Simulation summary

[r2SCAN] Σ51 (551)[1-10] symmetric tilt grain boundary in fcc Cu: nearest-neighbour Cu–Cu spacing (minimum) = 2.28 Å